Calculated properties

Calculations on the nearest metal to an H on metal at an O vacancy holding one H (charge +1) in amorphous In-Ga oxide (In:Ga = 1:5) with LAK on r2SCAN geometries (remark: such values missed their lab check; a learned potential made the glass; some sites aren't minima in HSE06; some sites include a lasting rearrangement of the glass) yield a site-averaged magnitude of the ⁷¹Ga NMR quadrupolar coupling C_Q (24 such Ga sites) of 18.9 MHz, a smallest magnitude of the ⁷¹Ga quadrupole coupling constant C_Q over 24 sites where the metal is Ga of 7.3 MHz, a highest gallium-71 quadrupolar coupling magnitude C_Q across 24 sites where the atom is gallium of 36.3 MHz, a 1σ scatter in the magnitude of C_Q(⁷¹Ga) over 24 sites occupied by Ga of 7.3 MHz, a mean magnitude of the ⁷¹Ga quadrupole coupling constant C_Q over the 16 sites bonded to 3 O and 1 H of 19.8 MHz and a mean magnitude of the ⁷¹Ga quadrupole coupling constant C_Q over the 8 sites bonded to 4 O and 1 H of 17.2 MHz.
Calculations on the metal atom (of those within 4 Å) whose 1s level changes most at interstitial H (charge +1) in gallium zinc oxide (amorphous, 1 Ga per 1 Zn) with r²SCAN (remark: such values missed their lab check; a learned potential made the glass; some sites include a lasting rearrangement of the glass) yield a highest gallium-71 quadrupolar coupling magnitude C_Q across 18 sites where the atom is gallium of 28.0 MHz, a 1σ scatter in the magnitude of C_Q(⁷¹Ga) over 18 sites occupied by Ga of 6.9 MHz, a mean absolute ⁷¹Ga quadrupolar coupling constant C_Q for the 14 GaO_4 sites of 15.0 MHz and a mean absolute ⁷¹Ga quadrupolar coupling constant C_Q for the 4 GaO_5 sites of 19.7 MHz.
Calculations on a metal with a share of the trapped electrons at interstitial H (charge -1; with two electrons trapped on metals) in amorphous indium gallium zinc oxide with an atomic ratio of In:Ga:Zn = 3:1:2 with r²SCAN (remark: such values missed their lab check; a learned potential made the glass; most sites may ionize in a larger cell; some sites include a lasting rearrangement of the glass; most sites are probably less stable than at charge +1) yield a site-averaged magnitude of the ⁷¹Ga NMR quadrupolar coupling C_Q (7 such Ga sites) of 19.1 MHz, a smallest magnitude of the ⁷¹Ga quadrupole coupling constant C_Q over 7 sites where the metal is Ga of 10.7 MHz, a highest gallium-71 quadrupolar coupling magnitude C_Q across 7 sites where the atom is gallium of 28.3 MHz and a 1σ scatter in the magnitude of C_Q(⁷¹Ga) over 7 sites occupied by Ga of 6.5 MHz.
With HSE06 on r2SCAN geometries, we obtain for the metal atom (of those within 4 Å) whose 1s level changes most at interstitial H (charge +1) in amorphous indium gallium zinc oxide with an atomic ratio of In:Ga:Zn = 1:2:1 (remark: such values missed their lab check; a learned potential made the glass; some sites include a lasting rearrangement of the glass) a highest gallium-71 quadrupolar coupling magnitude C_Q across 9 sites where the atom is gallium of 23.6 MHz, a 1σ scatter in the magnitude of C_Q(⁷¹Ga) over 9 sites occupied by Ga of 3.8 MHz, a mean absolute ⁷¹Ga quadrupolar coupling constant C_Q for the 5 GaO_4 sites of 20.3 MHz and a mean absolute ⁷¹Ga quadrupolar coupling constant C_Q for the 4 GaO_5 sites of 16.9 MHz.